Crystal & Space group & Case & Theory & Remark & Site-projected net spin of p character (PAW sphere) [electrons] \\
\hline
monoclinic hafnium(IV) oxide & - & Os dopant on a Hf site (Os_Hf), charge 0, spin 1, about C1 symmetry, nucleus: O with 1 Os at 2.09 Å and 3 Hf at 2.16 to 2.29 Å, 2.09 Å from the atom with the most spin & HSE & - & 0.032 \\
tetragonal strontium titanium trioxide & - & Ir dopant on a Ti site (Ir_Ti), charge +2, spin 3/2, about C1 symmetry, nucleus: O with 1 Ir at 1.91 Å, 1 Ti at 2.08 Å and 2 Sr at 2.68 to 2.77 Å, 1.91 Å from the atom with the most spin, mean of 2 alike & HSE & some of the distortion may be the host's own & 0.146 \\
C-type yttrium sesquioxide & - & complex of an O-site vacancy and a Ca dopant on an Y site (V_O–Ca_Y), charge 0, spin 1/2, on the Y site with 6 O at a mean 2.28 Å, about C1 symmetry, nucleus: O with 4 Y at 2.22 to 2.36 Å, 2.22 Å from the atom with the most spin & HSE & - & 0.013 \\
α-quartz SiO2 & P3221 & B on Si's site next to interstitial Li, charge +1, spin 1/2, about C1 symmetry, nucleus: O with 2 Si at 1.60 to 1.63 Å, 2.51 Å from the atom with the most spin & HSE & - & 0.062 \\
baddeleyite (zirconium(IV) oxide) & - & complex of a Si dopant on a Zr site and a C dopant on an O site (Si_Zr–C_O), charge +3, spin 1/2, on the O site with 3 Zr at a mean 2.09 Å, about C1 symmetry, nucleus: O with 1 C at 1.37 Å and 2 Zr at 2.14 to 2.21 Å, 1.37 Å from the atom with the most spin & HSE & - & 0.046 \\
gallium mononitride (GaN) & - & complex of a native N interstitial and a Fe dopant on a Ga site (Nᵢ–Fe_Ga), charge +2, spin 2, about C1 symmetry, nucleus: N with 1 N at 1.18 Å, 1 Fe at 1.96 Å and 1 Ga at 2.00 Å, part of the defect, 1.96 Å from the atom with the most spin & HSE & may be spin-contaminated & -0.123 \\
α-aluminum(III) oxide & R3̄c, no. 167 & complex of an Y dopant on an Al site and a La dopant on an Al site (Y_Al–La_Al), charge +2, spin 1, about C1 symmetry, nucleus: O with 2 Al at 1.88 to 1.95 Å, 1 O at 2.14 Å, 1 La at 2.22 Å and 1 Y at 2.26 Å, 6.04 Å from the atom with the most spin & HSE & - & 0.347 \\
quartz-type germanium(IV) oxide & - & complex of a N dopant on an O site and an Al dopant on a Ge site (N_O–Al_Ge), charge 0, spin 1, about C1 symmetry, nucleus: O with 1 Al at 1.71 Å and 1 Ge at 1.71 Å, 2.82 Å from the atom with the most spin & HSE & - & 0.021 \\
zircon-type hafnium(IV) silicate & - & complex of a Ti dopant on a Hf site and a F dopant on an O site (Ti_Hf–F_O), charge -1, spin 1, about Cs symmetry, nucleus: O with 1 Si at 1.60 Å, 1 Hf at 2.17 Å and 1 Ti at 2.19 Å, 2.19 Å from the atom with the most spin, mean of 2 alike & HSE & - & -0.001 \\
cubic boron nitride & - & complex of a B-site vacancy and a C dopant on a B site (V_B–C_B), charge +1, spin 3/2, about Cs symmetry, nucleus: N with 3 B at 1.53 Å, with the most spin & HSE & - & 0.489 \\
bixbyite In2O3 & Ia-3 & Os on In's site, charge +2, spin 3/2, on the In site with 6 O at a mean 2.18 Å, about S6 symmetry, nucleus: O with 1 Os at 1.97 Å and 3 In at 2.24 to 2.33 Å, 1.97 Å from the atom with the most spin, mean of 6 alike & HSE & - & 0.059 \\
ordered Hf₀.₅Zr₀.₅O₂ & Pc, no. 7 & complex of a Ti dopant on a Hf site and a F dopant on an O site (Ti_Hf–F_O), polar orthorhombic phase, Hf and Zr in alternate (001) planes, charge +2, spin 1/2, on the O site with 1 Hf and 2 Zr at a mean 2.11 Å, about C1 symmetry, nucleus: O with 1 Ti at 1.88 Å, 1 Zr at 2.28 Å and 1 Hf at 2.53 Å, 2.22 Å from the atom with the most spin & HSE & - & 0.343 \\
rutile titanium(IV) oxide & P4₂/mnm, no. 136 & Pt dopant on a Ti site (Pt_Ti), charge +1, spin 1/2, about C1 symmetry, nucleus: O with 3 Ti at 1.93 to 1.99 Å, 2.76 Å from the atom with the most spin, mean of 2 alike & HSE & - & 0.015 \\
beta-gallium sesquioxide & C2/m, no. 12 & complex of H at an interstitial site and a Li dopant on a Ga site (Hᵢ–Li_Ga), charge 0, spin 1/2, on the Ga site with 4 O at a mean 1.84 Å, about C1 symmetry, nucleus: O with 2 Ga at 1.89 to 2.00 Å and 1 Li at 1.90 Å, with the most spin & HSE & - & 0.666 \\
wurtzite AlN & P63mc & B on Al's site next to Li on Al's site, charge 0, spin 1, about C1 symmetry, nucleus: Li with 4 N at 1.89 to 2.33 Å, part of the defect, 2.33 Å from the atom with the most spin & HSE & - & 0.006 \\
Si2N2O & Cmc21 & Ni on Si's site, charge +1, spin 5/2, about C1 symmetry, nucleus: N with 2 Si at 1.75 Å and 1 Ni at 1.85 Å, 1.85 Å from the atom with the most spin & HSE & - & 0.503 \\
magnesium monoxide (MgO) & - & Zn dopant on a Mg site (Zn_Mg), charge +1, spin 1/2, about D2h symmetry, nucleus: O with 1 Zn at 2.07 Å and 5 Mg at 2.11 to 2.16 Å, 2.9 Å from the atom with the most spin, mean of 2 alike & HSE & - & 0.114 \\